{"formula": "Ag₂RbCl₃", "case": "(010)-oriented film, ca. 8 Å thick, in the ordered crystal's own setting", "xc": "HISS", "electron affinity [eV]": 2.63}
{"formula": "CuAgF₆", "sg": "R3̄", "case": "(112̄0) facet, 5.2 Å slab", "xc": "HSE06", "electron affinity [eV]": 8.69}
{"formula": "NbNa₃Se₄", "sg": "I4̄3m", "case": "(001) facet, 14.7 Å slab", "xc": "r2SCAN", "electron affinity [eV]": 4.35}
{"formula": "AlGaP₂", "sg": "R3̄m", "case": "(112̄0) facet, 5.8 Å slab", "xc": "r2SCAN", "electron affinity [eV]": 4.83}
{"formula": "Zn₃Cd₂S₂Se₃", "sg": "R3m", "case": "(112̄0) facet, 4.0 Å slab", "xc": "PBEsol", "electron affinity [eV]": 3.62}
{"formula": "Sc2PAs", "sg": "R-3m", "case": "(11-20) surface, 3.8 Å film", "xc": "r²SCAN+D3(BJ)+SOC", "electron affinity [eV]": 3.86}
{"formula": "Sn₂GeSi", "sg": "I4̄2d", "case": "(110) facet, 4.3 Å slab, dangling bonds saturated with H", "xc": "HSE06", "electron affinity [eV]": 2.88}
{"formula": "Sb₂Te₅", "case": "neutral antimony on the tellurium site (4-fold site) in a sheet, 35-atom supercell", "xc": "SOGGA", "electron affinity [eV]": 4.90}
{"formula": "Bi₂Te₂Se", "sg": "P2₁/m", "case": "(010) facet, 4.3 Å slab", "xc": "HSE12s", "electron affinity [eV]": 4.66}
{"formula": "Ca2HfO4", "sg": "Pbam", "case": "(100) surface, 5.7 Å film", "xc": "HISS", "electron affinity [eV]": 2.90}
{"formula": "HfTeH2", "sg": "R3m", "case": "(11-20) surface, 10.6 Å film", "xc": "LDA", "electron affinity [eV]": 4.04}
{"formula": "BaTa2O6", "sg": "P-31m", "case": "(11-20) surface, 10.7 Å film", "xc": "HSE06", "electron affinity [eV]": 2.54}
{"formula": "NbRb₂O₃F", "case": "(100)-oriented film, approximately 10 Å thick", "xc": "HSEsol", "electron affinity [eV]": 2.89}
{"formula": "CdBeSe₂", "sg": "Pmc2₁", "case": "(010) facet, 20.9 Å slab", "xc": "PBEsol", "electron affinity [eV]": 3.79}
{"formula": "hashemite (barium chromate(VI))", "case": "(100) facet, 4.5 Å slab", "xc": "rMS-RPBEl", "electron affinity [eV]": 3.27}
{"formula": "yttrium selenide fluoride", "sg": "P6₃/mmc", "case": "(112̄0) facet, 9.9 Å slab", "xc": "rev-vdW-DF2", "electron affinity [eV]": 4.46}